Computed values

Compound, Space group, System, Functional, Remark, Result
MgKAs, P4/nmm, "(100) biaxial strain, ε = -3%", DFT (PBE), -, strain energy per atom 10.70 meV per atom; avg. in-plane stress (+ = tension) -2.197 GPa
NbZr₂N₃, P3̄m1, "(112̄0) biaxial strain, ε = +2.4%", PET-OMAD-S (machine-learned potential), -, strain energy per atom 17.74 meV per atom; avg. in-plane stress (+ = tension) 10.10 GPa
marcasite-type RuP₂, -, +3% uniaxial deformation along [100], r2SCAN meta-GGA, doubtful, strain energy per atom 13.80 meV per atom
AlCuLa₂, P4/mmm, -0.5% uniaxial deformation along [001], PET-OMAD-S (machine-learned potential), doubtful: it relaxed to a cell whose proportions differ from the given one's by over 8%, "strain energy per atom 0.036 meV per atom; uniaxial stress (+ tensile, − compressive) -0.119 GPa"
ZnTe, F4̄3m, "(001) biaxial strain, ε∥ = +3%, ε⊥ = 0", MACE-MPA-0 (machine-learned potential), -, strain energy per atom 15.55 meV per atom; avg. in-plane stress (+ = tension) 2.581 GPa
In₂B₅AlN₈, P3m1, "(0001) biaxial strain, ε = +2%", MACE-MPA-0 (machine-learned potential), -, strain energy per atom 7.370 meV per atom; avg. in-plane stress (+ = tension) 6.977 GPa
ordered Hg₀.₅Cd₀.₅S₀.₅Te₀.₅, P3m1, "[112̄0] axis strained by +1.5%, remaining dimensions unchanged", Stillinger-Weber (force field), -, "strain energy per atom 1.448 meV per atom; uniaxial stress (+ tensile, − compressive) 1.075 GPa"
SnHfPb₂O₆, Pmm2, "(010) biaxial strain, ε = +2%", PET-OMat-S (machine-learned potential), -, strain energy per atom 7.905 meV per atom; avg. in-plane stress (+ = tension) 4.151 GPa
Al₂NiRu, P4/mmm, "(110) biaxial strain, ε = -2%", PET-MAD-S 1.6 (machine-learned potential), -, strain energy per atom 13.22 meV per atom; avg. in-plane stress (+ = tension) -8.812 GPa
NiSBr, -, "sheet, +1.5% uniaxial strain along a shortest lattice vector", PET-OMat-S (machine-learned potential), -, "strain energy per atom 1.407 meV per atom; σ2D (uniaxial, tensile positive) 1.142 N/m"
ordered Si₀.₇₅Sn₀.₂₅, P4̄m2, "(001) biaxial strain, ε∥ = +1.6%, ε⊥ = 0", DFT (PBE), -, strain energy per atom 5.789 meV per atom; avg. in-plane stress (+ = tension) 2.435 GPa
ordered In₀.₄Ga₀.₆P₀.₈As₀.₂, Imm2, "(010) biaxial strain, ε = +0.8%", GFN1-xTB (tight binding), -, strain energy per atom 1.227 meV per atom; avg. in-plane stress (+ = tension) 1.034 GPa
hexagonal NiMg₂, -, "(101̄0) biaxial strain, ε = +0.75%", EAM (force field), -, strain energy per atom 0.509 meV per atom; avg. in-plane stress (+ = tension) 0.552 GPa
MgZnGa4O8, F-43m, -1.2% biaxial strain in the (110) plane, GFN1-xTB (tight binding), -, strain energy per atom 1.782 meV per atom; avg. in-plane stress (+ = tension) -2.145 GPa
ordered BaHf₀.₅Zr₀.₅O₃, P4/mmm, +1.5% uniaxial deformation along [100], PET-OMat-S (machine-learned potential), -, "strain energy per atom 2.435 meV per atom; uniaxial stress (+ tensile, − compressive) 3.434 GPa"
GaAlAs2, C222, +3% biaxial strain in the (010) plane, DFT (PBE), -, strain energy per atom 13.17 meV per atom; avg. in-plane stress (+ = tension) 2.873 GPa
perovskite RbMnF3, Pm-3m, "+2.4% biaxial strain in the (001) plane, other dimensions held", CHGNet 0.3.0+D3(BJ) (machine-learned potential), -, strain energy per atom 8.115 meV per atom; avg. in-plane stress (+ = tension) 3.066 GPa
ordered W₀.₅Mo₀.₅S₂, P6̄m2, "(0001) biaxial strain, ε∥ = +3%, ε⊥ = 0", PET-OMAD-S+D3(BJ) (machine-learned potential), -, strain energy per atom 27.88 meV per atom; avg. in-plane stress (+ = tension) 8.533 GPa
BiNaF₂Br₂, P4mm, "(001) biaxial strain, ε = +2%", DFT (PBEsol), -, strain energy per atom 3.180 meV per atom; avg. in-plane stress (+ = tension) 1.289 GPa
ordered Zr₀.₂₅Hf₀.₇₅Si, Pm, "(001) biaxial strain, ε = -1.2%", PET-OMat-S (machine-learned potential), -, strain energy per atom 4.296 meV per atom; avg. in-plane stress (+ = tension) -3.264 GPa
WSe₂, -, "sheet, biaxial strain ε∥ = -1.2%", PET-OMAD-S+D3(BJ) (machine-learned potential), -, strain energy per atom 3.814 meV per atom; mean in-plane stress (σxx + σyy)/2 (negative in compression) -1.664 N/m
InTlHg₄Sr₂, R3̄m, -2.4% uniaxial deformation along [0001], MACE-MPA-0 (machine-learned potential), -, "strain energy per atom 2.124 meV per atom; uniaxial stress (+ tensile, − compressive) -1.054 GPa"
In2GaAlN4, Pc, -0.8% biaxial strain in the (001) plane, DFT (PBEsol), -, strain energy per atom 2.115 meV per atom; avg. in-plane stress (+ = tension) -2.930 GPa
Cr₂Ca₂O₅, Pbam, "(001) biaxial strain, ε∥ = +2%, ε⊥ = 0", PET-OMat-S (machine-learned potential), not the ground state, strain energy per atom 6.894 meV per atom; avg. in-plane stress (+ = tension) 4.293 GPa